Relaxed structures from a DFT study of In on Si's site at the Si core of the basal 90° Shockley partial in SiC (P63mc)

They can include metastable forms and reference structures, such as a clean host or a free molecule. Learned potentials proposed many of the starting structures, and made any amorphous part.

The defect in the dipole's cell (C448InSi447, charge -1), relaxed in r2SCAN:
896
Lattice="19.5527 -20.1928 -1.5565 17.7566 20.1928 1.5522 0 0 12.3107" pbc="T T T"
Si 8.975 -2.385 -0.185
C 8.889 -5.501 -0.063
C 17.587 -17.964 -0.016
Si 19.373 -17.342 -0.01
C 19.458 -15.448 -0.011
Si 15.934 -14.798 -0.014
Si 21.244 -14.823 -0.012
C 15.974 -12.903 -0.015
C 21.285 -12.92 -0.013
Si 14.212 -12.261 -0.015
Si 19.512 -12.288 -0.012
Si 24.853 -12.31 -0.02
C 14.208 -10.388 -0.018
C 19.522 -10.394 -0.011
C 24.866 -10.399 -0.014
Si 12.429 -9.787 -0.014
Si 17.742 -9.765 -0.011
Si 23.084 -9.755 -0.012
Si 28.433 -9.762 -0.015
C 12.412 -7.911 -0.019
C 17.721 -7.871 -0.011
C 23.076 -7.845 -0.009
C 28.443 -7.835 -0.008
Si 8.882 -7.351 -0.035
Si 14.172 -7.28 -0.013
Si 19.49 -7.24 -0.009
Si 24.859 -7.197 -0.008
Si 30.236 -7.209 -0.016
C 14.131 -5.402 -0.009
C 19.437 -5.349 -0.007
C 24.83 -5.287 -0.002
C 30.263 -5.296 -0.021
Si 10.644 -4.886 -0.019
Si 5.408 -4.811 -0.022
Si 15.875 -4.747 -0.006
Si 21.203 -4.704 -0.008
Si 32.086 -4.697 -0.011
Si 26.621 -4.618 0.032
C 10.653 -3.054 -0.009
C 5.492 -2.925 -0.019
C 15.774 -2.855 0.001
C 21.086 -2.81 -0.009
C 32.175 -2.8 -0.018
Si 13.989 -2.253 0.003
Si 3.791 -2.237 0.01
Si 19.267 -2.196 -0.004
Si 24.644 -2.112 0.014
Si 30.385 -2.128 -0.042
C 13.784 -0.366 0.028
C 19.053 -0.311 -0.002
C 36.015 -0.304 -0.006
C 26.565 -2.688 0.092
C 4.057 -0.345 0.071
Si 5.933 0.244 0.122
Si 11.991 0.229 0.071
Si 27.174 0.542 0.378
Si 9.406 0.204 1.201
C 8.072 -3.026 1.362
Si 25.077 0.55 1.407
C 8.968 2.095 1.413
C 30.195 2.185 1.359
C 20.238 -17.98 1.532
C 22.122 -15.465 1.528
C 16.807 -15.431 1.526
Si 23.921 -14.851 1.521
Si 18.583 -14.809 1.526
C 18.625 -12.911 1.526
C 23.955 -12.939 1.521
C 13.351 -12.842 1.527
Si 16.856 -12.282 1.526
Si 22.179 -12.295 1.525
C 11.548 -10.406 1.526
C 16.86 -10.396 1.526
C 22.192 -10.394 1.527
C 27.54 -10.41 1.523
Si 9.772 -9.804 1.523
Si 15.084 -9.772 1.526
Si 20.408 -9.761 1.528
Si 25.76 -9.754 1.525
C 9.764 -7.937 1.511
C 15.064 -7.888 1.525
C 20.392 -7.861 1.53
C 25.762 -7.833 1.53
Si 11.53 -7.322 1.526
Si 16.825 -7.255 1.529
Si 22.168 -7.224 1.53
Si 27.55 -7.189 1.535
C 6.256 -5.453 1.515
C 11.509 -5.46 1.529
C 16.774 -5.369 1.532
C 22.12 -5.33 1.532
C 27.559 -5.272 1.547
Si 8.029 -4.875 1.457
Si 13.242 -4.785 1.529
Si 18.528 -4.724 1.532
Si 23.894 -4.673 1.535
Si 29.388 -4.66 1.533
C 2.89 -2.87 1.541
C 13.168 -2.894 1.542
C 18.413 -2.831 1.535
C 23.776 -2.78 1.538
C 29.462 -2.769 1.531
Si 6.373 -2.357 1.526
Si 11.396 -2.31 1.526
Si 16.611 -2.215 1.542
Si 21.941 -2.172 1.534
Si 33.118 -2.175 1.527
C 21.689 -0.291 1.531
C 33.36 -0.282 1.499
Si 19.892 0.33 1.541
Si 35.16 0.338 1.523
Si 29.95 0.367 1.486
C 14.379 2.178 1.55
C 19.717 2.222 1.542
C 24.863 2.396 1.529
Si 5.184 2.797 1.544
Si 10.752 2.757 1.515
Si 16.151 2.822 1.546
Si 21.462 2.866 1.538
Si 31.879 2.875 1.509
C 5.25 4.697 1.535
C 10.687 4.659 1.531
C 16.065 4.712 1.542
C 21.391 4.751 1.544
C 31.919 4.777 1.541
Si 7.057 5.308 1.508
Si 12.468 5.315 1.539
Si 17.836 5.355 1.543
Si 28.419 5.501 1.541
C 7.078 7.229 1.527
C 12.443 7.225 1.541
C 17.796 7.251 1.543
C 23.115 7.286 1.547
C 28.41 7.364 1.518
Si 10.654 7.853 1.538
Si 16.012 7.869 1.543
Si 21.341 7.888 1.544
Si 26.644 7.93 1.542
C 10.658 9.769 1.542
C 16.006 9.763 1.544
C 21.327 9.767 1.542
C 26.637 9.791 1.537
Si 14.229 10.4 1.544
Si 19.557 10.396 1.543
Si 24.864 10.389 1.54
C 14.252 12.305 1.547
C 19.571 12.287 1.544
C 24.863 12.257 1.535
Si 16.04 12.928 1.547
Si 21.346 12.9 1.542
C 16.098 14.821 1.549
C 21.389 14.782 1.543
Si 17.892 15.45 1.549
Si 27.671 -2.092 1.605
C 11.155 -0.42 1.592
C 1.348 -0.317 1.55
C 16.39 -0.33 1.559
Si 3.153 0.303 1.567
Si 14.57 0.285 1.583
C 3.358 2.195 1.55
Si 26.624 2.976 1.596
C 26.662 4.845 1.574
Si 23.145 5.405 1.55
C 18.008 17.345 1.555
Si 16.258 17.994 1.552
C 28.169 -0.25 1.728
C 6.747 -0.522 1.758
C 8.278 -0.526 2.471
Si 8.809 -2.357 2.906
Si 8.882 -7.338 3.045
C 8.878 -5.477 3.02
Si 10.618 -4.83 3.049
Si 24.686 -2.113 3.046
C 30.813 -0.252 3.017
C 24.405 -0.232 3.002
Si 7.942 2.719 2.971
C 7.955 4.641 3.026
C 17.583 -17.964 3.064
Si 19.369 -17.341 3.067
C 19.455 -15.447 3.066
Si 15.945 -14.785 3.067
Si 21.242 -14.822 3.065
C 15.981 -12.895 3.069
C 21.284 -12.92 3.064
Si 14.214 -12.264 3.069
Si 19.511 -12.288 3.066
Si 24.855 -12.312 3.058
C 14.21 -10.391 3.071
C 19.521 -10.395 3.067
C 24.867 -10.4 3.064
Si 12.431 -9.791 3.063
Si 17.741 -9.766 3.067
Si 23.085 -9.756 3.066
Si 28.433 -9.761 3.065
C 12.418 -7.921 3.059
C 17.72 -7.872 3.068
C 23.077 -7.845 3.068
C 28.442 -7.834 3.075
Si 14.174 -7.282 3.063
Si 19.489 -7.24 3.069
Si 24.859 -7.199 3.069
Si 30.236 -7.208 3.076
C 14.134 -5.403 3.064
C 19.436 -5.351 3.071
C 24.833 -5.29 3.07
C 30.265 -5.296 3.085
Si 5.409 -4.817 3.065
Si 15.875 -4.745 3.071
Si 21.201 -4.706 3.071
Si 32.089 -4.699 3.075
Si 26.624 -4.62 3.076
C 5.497 -2.939 3.073
C 10.575 -2.935 3.056
C 15.771 -2.851 3.078
C 21.08 -2.814 3.072
C 32.186 -2.807 3.079
C 26.575 -2.692 3.078
Si 3.786 -2.247 3.08
Si 13.98 -2.247 3.085
Si 19.265 -2.197 3.075
Si 30.413 -2.111 3.072
C 13.699 -0.365 3.14
C 3.975 -0.349 3.109
C 19.044 -0.314 3.073
C 36.003 -0.302 3.074
Si 5.767 0.241 3.146
Si 0.504 0.322 3.092
Si 17.246 0.312 3.086
Si 22.552 0.363 3.051
Si 32.555 0.363 3.052
C 6.071 2.131 3.067
C 11.661 2.12 3.086
C 17.065 2.205 3.082
C 22.339 2.249 3.082
C 27.29 2.255 3.139
C 32.712 2.254 3.073
Si 2.49 2.831 3.092
Si 13.452 2.782 3.09
Si 18.821 2.844 3.079
Si 24.059 2.93 3.102
Si 34.483 2.87 3.075
In 29.282 3.016 3.065
C 13.376 4.681 3.08
C 18.737 4.731 3.081
C 24.025 4.804 3.101
C 29.295 5.104 3.085
Si 9.758 5.279 3.065
Si 15.156 5.335 3.082
Si 20.498 5.374 3.082
Si 25.784 5.445 3.106
Si 31.075 5.477 3.081
C 9.758 7.207 3.075
C 15.121 7.238 3.082
C 20.46 7.264 3.082
C 25.769 7.318 3.09
Si 7.978 7.863 3.069
Si 13.332 7.859 3.082
Si 18.682 7.878 3.082
Si 23.994 7.905 3.085
Si 29.308 7.911 3.081
C 13.331 9.764 3.083
C 18.671 9.765 3.082
C 23.98 9.774 3.079
Si 11.553 10.417 3.082
Si 16.898 10.398 3.083
Si 22.21 10.392 3.081
C 11.569 12.339 3.086
C 16.919 12.296 3.084
C 22.215 12.273 3.08
Si 13.367 12.948 3.085
Si 18.699 12.918 3.084
Si 23.988 12.872 3.073
C 13.414 14.845 3.087
C 18.754 14.808 3.086
Si 20.539 15.428 3.084
Si 15.223 15.466 3.087
C 15.331 17.364 3.088
Si 18.913 17.98 3.094
Si 11.821 0.22 3.187
Si 27.85 0.546 3.451
Si 8.34 0.214 4.293
C 8.058 -3.005 4.496
Si 29.968 0.52 4.504
C 8.796 2.082 4.502
C 20.238 -17.978 4.605
Si 22.041 -17.359 4.609
C 22.122 -15.463 4.602
C 16.81 -15.434 4.606
Si 18.585 -14.809 4.606
Si 23.92 -14.849 4.596
C 13.32 -12.883 4.604
C 18.626 -12.911 4.606
C 23.955 -12.938 4.597
Si 16.857 -12.282 4.607
Si 22.179 -12.295 4.602
C 11.552 -10.396 4.608
C 16.861 -10.395 4.607
C 22.192 -10.394 4.604
C 27.539 -10.412 4.6
Si 9.773 -9.804 4.598
Si 15.085 -9.769 4.607
Si 20.409 -9.76 4.605
Si 25.761 -9.754 4.603
C 9.765 -7.939 4.584
C 15.064 -7.885 4.606
C 20.394 -7.859 4.607
C 25.761 -7.832 4.608
Si 11.529 -7.321 4.589
Si 16.825 -7.254 4.607
Si 22.171 -7.222 4.607
Si 27.545 -7.18 4.614
C 6.257 -5.46 4.597
C 11.508 -5.455 4.582
C 16.773 -5.368 4.609
C 22.126 -5.324 4.609
C 27.535 -5.249 4.627
Si 8.021 -4.867 4.556
Si 13.248 -4.796 4.604
Si 18.527 -4.724 4.61
Si 23.906 -4.667 4.608
Si 29.341 -4.607 4.61
C 2.893 -2.865 4.621
C 13.182 -2.916 4.613
C 18.412 -2.832 4.614
C 23.811 -2.765 4.6
C 29.34 -2.641 4.61
Si 11.415 -2.363 4.626
Si 6.377 -2.298 4.608
Si 16.612 -2.216 4.617
Si 21.952 -2.17 4.605
Si 33.129 -2.176 4.609
C 1.363 -0.317 4.639
C 16.404 -0.33 4.624
C 21.69 -0.291 4.582
C 33.362 -0.285 4.606
Si 14.595 0.287 4.641
Si 19.89 0.329 4.603
Si 35.158 0.338 4.616
Si 25.113 0.391 4.605
C 3.372 2.189 4.633
C 14.395 2.18 4.623
C 19.711 2.221 4.618
Si 10.683 2.684 4.598
Si 5.204 2.782 4.627
Si 16.159 2.825 4.621
Si 21.454 2.866 4.619
Si 31.911 2.921 4.644
C 10.654 4.619 4.61
C 5.258 4.687 4.615
C 16.069 4.714 4.62
C 21.388 4.753 4.622
C 26.66 4.831 4.646
C 31.938 4.807 4.617
Si 7.064 5.294 4.588
Si 12.451 5.295 4.616
Si 17.838 5.357 4.62
Si 23.138 5.417 4.627
Si 28.418 5.49 4.638
C 7.081 7.221 4.604
C 12.435 7.214 4.618
C 17.797 7.252 4.621
C 23.111 7.293 4.624
C 28.41 7.358 4.646
Si 10.652 7.853 4.614
Si 16.013 7.87 4.62
Si 21.338 7.891 4.621
Si 26.644 7.929 4.631
C 10.657 9.77 4.619
C 16.006 9.764 4.621
C 21.325 9.769 4.62
C 26.636 9.789 4.616
Si 14.23 10.402 4.621
Si 19.556 10.397 4.621
Si 24.865 10.391 4.617
C 14.252 12.307 4.623
C 19.57 12.287 4.622
C 24.864 12.261 4.612
Si 16.04 12.93 4.623
Si 21.345 12.899 4.62
C 16.097 14.823 4.625
C 21.388 14.78 4.621
Si 17.892 15.451 4.626
C 18.006 17.349 4.632
Si 16.254 17.995 4.629
Si 27.376 -2.073 4.682
C 6.595 -0.402 4.687
Si 3.181 0.298 4.666
C 24.907 2.287 4.659
Si 26.627 2.956 4.675
C 11.025 -0.533 4.836
C 26.879 -0.26 4.814
C 30.236 2.3 4.798
C 9.483 -0.553 5.513
Si 8.974 -2.385 5.97
C 17.602 -17.967 6.146
Si 19.382 -17.342 6.148
C 19.461 -15.448 6.145
Si 15.937 -14.798 6.142
Si 21.246 -14.823 6.144
C 15.97 -12.904 6.143
C 21.286 -12.92 6.142
Si 14.204 -12.275 6.142
Si 19.513 -12.288 6.143
Si 24.854 -12.31 6.135
C 14.206 -10.398 6.143
C 19.523 -10.395 6.144
C 24.866 -10.399 6.141
Si 12.431 -9.784 6.143
Si 17.743 -9.765 6.144
Si 23.084 -9.755 6.143
Si 28.433 -9.762 6.14
C 12.413 -7.91 6.138
C 17.722 -7.871 6.145
C 23.076 -7.845 6.146
C 28.442 -7.836 6.147
Si 8.883 -7.351 6.12
Si 14.172 -7.279 6.144
Si 19.491 -7.24 6.146
Si 24.858 -7.199 6.148
Si 30.235 -7.209 6.139
C 8.889 -5.501 6.092
C 14.131 -5.402 6.147
C 19.437 -5.349 6.148
C 30.263 -5.296 6.136
Si 10.644 -4.885 6.136
Si 5.409 -4.811 6.134
Si 15.875 -4.746 6.149
Si 21.203 -4.705 6.147
Si 32.086 -4.696 6.144
C 10.653 -3.054 6.146
C 5.492 -2.925 6.136
C 21.086 -2.81 6.146
C 32.173 -2.798 6.14
Si 30.383 -2.124 6.137
C 24.226 -0.263 6.109
C 30.657 -0.256 6.099
C 36.016 -0.304 6.148
Si 22.485 0.352 6.134
Si 32.501 0.367 6.129
C 11.688 2.121 6.141
Si 7.953 2.723 6.09
C 7.959 4.645 6.125
Si 9.759 5.282 6.144
Si 7.978 7.862 6.146
C 24.829 -5.289 6.154
Si 26.619 -4.624 6.19
C 15.774 -2.855 6.157
Si 13.989 -2.253 6.159
Si 3.791 -2.237 6.165
Si 19.267 -2.196 6.151
Si 24.643 -2.114 6.171
C 13.784 -0.365 6.183
C 4.057 -0.345 6.225
C 19.053 -0.311 6.154
Si 11.991 0.229 6.226
Si 0.501 0.323 6.166
Si 17.24 0.312 6.167
C 6.102 2.14 6.183
C 17.062 2.204 6.163
C 22.322 2.247 6.161
C 27.507 2.349 6.223
C 32.743 2.251 6.174
Si 13.463 2.794 6.153
Si 18.82 2.841 6.16
Si 24.04 2.935 6.167
Si 29.277 2.933 6.197
Si 34.501 2.865 6.167
C 13.38 4.687 6.155
C 18.736 4.73 6.16
C 24.018 4.806 6.162
C 29.289 4.821 6.166
Si 15.158 5.338 6.157
Si 20.498 5.374 6.161
Si 25.78 5.439 6.177
Si 31.058 5.423 6.155
C 9.759 7.209 6.152
C 15.122 7.239 6.158
C 20.46 7.263 6.161
C 25.763 7.311 6.168
Si 13.333 7.858 6.156
Si 18.682 7.878 6.16
Si 23.991 7.904 6.163
Si 29.307 7.934 6.166
C 13.333 9.762 6.158
C 18.67 9.765 6.16
C 23.981 9.773 6.157
Si 11.555 10.412 6.159
Si 16.897 10.399 6.16
Si 22.21 10.391 6.159
C 11.575 12.327 6.163
C 16.918 12.297 6.162
C 22.216 12.272 6.158
Si 13.37 12.945 6.164
Si 18.699 12.919 6.161
Si 23.99 12.868 6.153
C 13.42 14.841 6.167
C 18.754 14.809 6.164
Si 20.539 15.431 6.163
Si 15.226 15.465 6.166
C 15.338 17.362 6.169
Si 18.914 17.98 6.174
C 26.562 -2.699 6.255
Si 5.933 0.244 6.277
Si 27.169 0.531 6.526
Si 9.406 0.205 7.356
C 8.072 -3.026 7.518
Si 8.029 -4.876 7.612
Si 25.076 0.536 7.562
C 8.968 2.095 7.568
C 20.247 -17.98 7.687
C 22.124 -15.465 7.684
C 16.81 -15.433 7.681
Si 23.922 -14.85 7.677
Si 18.586 -14.809 7.681
C 13.325 -12.881 7.682
C 18.625 -12.911 7.681
C 23.956 -12.939 7.676
Si 16.855 -12.282 7.681
Si 22.18 -12.295 7.68
C 11.55 -10.407 7.681
C 16.862 -10.396 7.681
C 22.192 -10.394 7.682
C 27.54 -10.411 7.678
Si 9.773 -9.807 7.678
Si 15.085 -9.775 7.682
Si 20.409 -9.761 7.683
Si 25.76 -9.755 7.681
C 9.765 -7.94 7.666
C 15.065 -7.89 7.681
C 20.392 -7.861 7.685
C 25.762 -7.835 7.686
Si 11.53 -7.322 7.681
Si 16.825 -7.255 7.684
Si 22.168 -7.225 7.685
Si 27.549 -7.191 7.691
C 6.256 -5.454 7.671
C 11.509 -5.46 7.684
C 16.773 -5.369 7.687
C 22.119 -5.331 7.688
C 27.558 -5.277 7.705
Si 13.242 -4.785 7.685
Si 18.528 -4.725 7.688
Si 23.893 -4.675 7.69
Si 29.386 -4.664 7.69
C 2.891 -2.871 7.696
C 13.168 -2.894 7.697
C 18.413 -2.832 7.69
C 23.774 -2.783 7.694
C 29.455 -2.773 7.693
Si 6.373 -2.357 7.681
Si 11.396 -2.31 7.681
Si 16.611 -2.215 7.697
Si 21.939 -2.174 7.69
Si 33.122 -2.178 7.683
C 11.155 -0.42 7.747
C 1.349 -0.317 7.704
C 16.39 -0.33 7.714
C 21.687 -0.293 7.689
C 33.371 -0.289 7.658
Si 3.154 0.303 7.722
Si 14.569 0.285 7.738
Si 19.89 0.329 7.698
Si 35.168 0.335 7.68
Si 29.931 0.386 7.68
C 3.36 2.195 7.704
C 14.378 2.178 7.705
C 19.713 2.221 7.701
C 30.084 2.281 7.734
C 24.901 2.387 7.709
Si 5.185 2.797 7.698
Si 10.752 2.757 7.67
Si 16.15 2.822 7.701
Si 21.456 2.866 7.7
Si 31.863 2.887 7.698
C 5.251 4.698 7.69
C 10.687 4.659 7.686
C 16.064 4.712 7.698
C 21.389 4.752 7.702
C 26.661 4.847 7.727
C 31.921 4.778 7.696
Si 7.057 5.308 7.663
Si 12.468 5.315 7.694
Si 17.835 5.356 7.698
Si 23.142 5.407 7.707
Si 28.426 5.456 7.7
C 7.078 7.229 7.682
C 12.443 7.225 7.696
C 17.795 7.251 7.698
C 23.113 7.286 7.703
C 28.424 7.326 7.7
Si 10.654 7.853 7.693
Si 16.012 7.869 7.698
Si 21.339 7.889 7.7
Si 26.649 7.915 7.702
C 10.658 9.769 7.697
C 16.006 9.763 7.699
C 21.326 9.767 7.698
C 26.643 9.779 7.693
Si 14.229 10.4 7.699
Si 19.557 10.397 7.698
Si 24.867 10.384 7.694
C 14.252 12.305 7.702
C 19.571 12.288 7.7
C 24.865 12.253 7.69
Si 16.04 12.928 7.701
Si 21.346 12.899 7.697
C 16.097 14.821 7.704
C 21.389 14.782 7.698
Si 17.892 15.45 7.704
C 18.008 17.345 7.71
Si 16.258 17.994 7.707
Si 27.664 -2.097 7.765
Si 26.659 2.988 7.753
C 6.746 -0.522 7.913
C 28.156 -0.246 7.895
C 8.278 -0.526 8.627
Si 8.809 -2.357 9.061
Si 7.942 2.719 9.127
C 17.597 -17.966 9.212
Si 19.378 -17.341 9.22
C 19.458 -15.447 9.22
Si 15.949 -14.784 9.221
Si 21.243 -14.822 9.22
C 15.978 -12.896 9.221
C 21.285 -12.919 9.219
Si 14.206 -12.277 9.223
Si 19.512 -12.287 9.22
Si 24.856 -12.312 9.213
C 14.208 -10.401 9.22
C 19.522 -10.395 9.222
C 24.867 -10.4 9.219
Si 12.434 -9.789 9.217
Si 17.742 -9.766 9.222
Si 23.085 -9.756 9.221
Si 28.433 -9.762 9.22
C 12.42 -7.92 9.213
C 17.721 -7.872 9.223
C 23.077 -7.845 9.224
C 28.443 -7.836 9.23
Si 8.882 -7.338 9.2
Si 14.174 -7.28 9.217
Si 19.49 -7.241 9.224
Si 24.859 -7.2 9.224
Si 30.236 -7.211 9.232
C 8.878 -5.477 9.175
C 14.134 -5.403 9.219
C 19.435 -5.351 9.227
C 24.832 -5.291 9.226
C 30.265 -5.299 9.24
Si 5.409 -4.817 9.22
Si 10.618 -4.83 9.205
Si 15.875 -4.745 9.226
Si 21.2 -4.707 9.226
Si 32.09 -4.703 9.23
Si 26.623 -4.622 9.233
C 5.497 -2.939 9.228
C 10.575 -2.934 9.211
C 15.771 -2.851 9.234
C 21.079 -2.816 9.228
C 32.188 -2.811 9.234
C 26.571 -2.692 9.236
Si 3.786 -2.247 9.235
Si 13.98 -2.247 9.241
Si 19.264 -2.198 9.231
Si 24.683 -2.118 9.202
Si 30.416 -2.118 9.225
C 19.042 -0.315 9.229
C 30.825 -0.261 9.167
C 36.011 -0.305 9.229
C 24.405 -0.237 9.16
Si 0.51 0.321 9.248
Si 17.245 0.312 9.242
Si 22.552 0.361 9.206
Si 32.568 0.355 9.205
C 6.071 2.132 9.222
C 11.661 2.12 9.241
C 17.062 2.205 9.238
C 22.346 2.248 9.237
C 32.723 2.25 9.228
Si 2.495 2.831 9.247
Si 13.451 2.782 9.245
Si 18.816 2.844 9.235
Si 34.495 2.868 9.229
Si 29.278 2.993 9.242
C 7.955 4.641 9.181
C 13.375 4.68 9.236
C 18.735 4.732 9.236
C 29.297 4.85 9.236
Si 9.759 5.279 9.22
Si 15.155 5.335 9.238
Si 20.495 5.376 9.238
Si 31.068 5.433 9.235
C 9.758 7.207 9.23
C 15.121 7.238 9.237
C 20.458 7.265 9.238
C 25.766 7.313 9.245
Si 7.978 7.862 9.225
Si 13.332 7.859 9.237
Si 18.681 7.879 9.237
Si 23.992 7.905 9.24
Si 29.309 7.918 9.237
C 13.331 9.764 9.238
C 18.67 9.766 9.237
C 23.982 9.773 9.235
Si 11.553 10.416 9.237
Si 16.897 10.399 9.238
Si 22.21 10.391 9.236
C 11.57 12.338 9.241
C 16.918 12.296 9.239
C 22.216 12.272 9.235
Si 13.367 12.947 9.24
Si 18.699 12.918 9.239
Si 23.99 12.869 9.229
C 13.415 14.844 9.241
C 18.754 14.807 9.241
Si 20.539 15.428 9.24
Si 15.224 15.465 9.242
C 15.335 17.361 9.244
Si 18.913 17.979 9.249
C 13.698 -0.365 9.295
C 3.975 -0.349 9.265
Si 5.767 0.241 9.301
Si 11.82 0.22 9.342
C 27.521 2.376 9.302
Si 24.066 2.931 9.257
C 24.024 4.804 9.256
Si 25.781 5.444 9.261
Si 27.877 0.564 9.6
Si 8.34 0.214 10.448
Si 29.978 0.533 10.621
C 9.765 -7.939 10.738
Si 11.529 -7.321 10.744
C 11.507 -5.455 10.737
Si 8.021 -4.867 10.711
C 8.058 -3.005 10.651
C 21.689 -0.293 10.737
C 8.796 2.082 10.658
C 30.149 2.386 10.743
Si 7.064 5.294 10.743
C 20.238 -17.978 10.762
Si 22.041 -17.359 10.765
C 22.122 -15.463 10.758
C 16.81 -15.434 10.758
Si 18.585 -14.809 10.761
Si 23.92 -14.849 10.752
C 13.321 -12.883 10.763
C 18.626 -12.911 10.76
C 23.955 -12.938 10.752
Si 16.857 -12.281 10.76
Si 22.179 -12.295 10.757
C 11.552 -10.396 10.753
C 16.861 -10.395 10.76
C 22.192 -10.394 10.76
C 27.539 -10.412 10.756
Si 9.773 -9.804 10.753
Si 15.085 -9.769 10.757
Si 20.409 -9.76 10.761
Si 25.76 -9.754 10.759
C 15.064 -7.885 10.757
C 20.394 -7.859 10.762
C 25.761 -7.832 10.764
Si 16.825 -7.254 10.761
Si 22.171 -7.222 10.763
Si 27.545 -7.181 10.769
C 6.257 -5.46 10.752
C 16.773 -5.368 10.765
C 22.126 -5.325 10.765
C 27.535 -5.25 10.782
Si 13.248 -4.796 10.759
Si 18.527 -4.725 10.766
Si 23.905 -4.667 10.764
Si 29.34 -4.611 10.763
C 2.893 -2.865 10.776
C 13.182 -2.916 10.769
C 18.411 -2.832 10.769
C 23.809 -2.766 10.757
C 29.337 -2.647 10.756
Si 11.415 -2.363 10.781
Si 6.377 -2.298 10.764
Si 16.612 -2.216 10.773
Si 21.951 -2.171 10.76
Si 33.133 -2.179 10.763
Si 27.38 -2.064 10.831
C 6.595 -0.402 10.843
C 1.364 -0.317 10.796
C 16.403 -0.33 10.78
C 33.373 -0.29 10.756
Si 3.182 0.298 10.822
Si 14.595 0.287 10.796
Si 19.89 0.329 10.758
Si 35.166 0.336 10.769
Si 25.118 0.389 10.758
C 3.374 2.189 10.79
C 14.394 2.18 10.779
C 19.709 2.221 10.77
C 24.95 2.287 10.787
Si 10.682 2.684 10.754
Si 5.205 2.782 10.783
Si 16.157 2.825 10.777
Si 21.451 2.867 10.769
Si 31.9 2.932 10.765
Si 26.666 2.973 10.832
C 10.654 4.619 10.765
C 5.258 4.687 10.77
C 16.069 4.714 10.775
C 21.386 4.754 10.775
C 26.659 4.836 10.803
C 31.942 4.809 10.772
Si 12.451 5.295 10.772
Si 17.837 5.357 10.776
Si 23.136 5.42 10.78
Si 28.427 5.445 10.788
C 7.081 7.221 10.76
C 12.435 7.214 10.773
C 17.797 7.252 10.776
C 23.109 7.295 10.777
C 28.424 7.318 10.775
Si 10.652 7.853 10.77
Si 16.013 7.87 10.775
Si 21.336 7.892 10.776
Si 26.65 7.913 10.781
C 10.657 9.769 10.774
C 16.006 9.764 10.776
C 21.325 9.77 10.775
C 26.643 9.777 10.771
Si 14.229 10.402 10.776
Si 19.556 10.397 10.776
Si 24.868 10.386 10.772
C 14.252 12.307 10.778
C 19.57 12.287 10.777
C 24.866 12.258 10.767
Si 16.04 12.929 10.778
Si 21.345 12.899 10.775
C 16.098 14.822 10.78
C 21.388 14.78 10.776
Si 17.893 15.45 10.781
C 18.009 17.348 10.787
Si 16.257 17.993 10.784
C 11.025 -0.533 10.991
C 26.892 -0.234 10.956
C 9.483 -0.554 11.668
C 30.661 -0.263 12.204
Si 7.954 2.723 12.246
C 24.232 -0.259 12.262
Si 0.501 0.323 12.322
Si 17.24 0.312 12.322
Si 22.488 0.353 12.285
Si 32.503 0.367 12.269
C 6.102 2.14 12.339
C 11.688 2.121 12.297
C 17.063 2.204 12.318
C 22.324 2.247 12.299
C 32.742 2.253 12.284
Si 13.463 2.794 12.309
Si 18.82 2.841 12.314
Si 24.041 2.939 12.298
Si 29.284 2.93 12.294
Si 34.501 2.866 12.3
C 7.959 4.644 12.281
C 13.38 4.687 12.311
C 18.736 4.73 12.315
C 24.019 4.809 12.309
C 29.292 4.818 12.325
Si 9.759 5.282 12.3
Si 15.158 5.338 12.312
Si 20.498 5.374 12.315
Si 25.78 5.441 12.339
Si 31.06 5.424 12.317
C 9.759 7.209 12.307
C 15.122 7.239 12.314
C 20.46 7.264 12.316
C 25.763 7.313 12.32
Si 7.978 7.862 12.302
Si 13.334 7.858 12.311
Si 18.682 7.878 12.315
Si 23.991 7.904 12.317
Si 29.308 7.934 12.307
C 13.333 9.762 12.314
C 18.67 9.765 12.315
C 23.981 9.773 12.312
Si 11.555 10.411 12.314
Si 16.898 10.398 12.316
Si 22.21 10.391 12.313
C 11.576 12.326 12.319
C 16.918 12.296 12.317
C 22.215 12.272 12.313
Si 13.37 12.944 12.319
Si 18.699 12.919 12.317
Si 23.99 12.868 12.307
C 13.421 14.84 12.322
C 18.754 14.809 12.319
Si 20.539 15.431 12.318
Si 15.227 15.463 12.321
C 15.341 17.359 12.323
Si 18.915 17.98 12.33
C 27.513 2.357 12.381
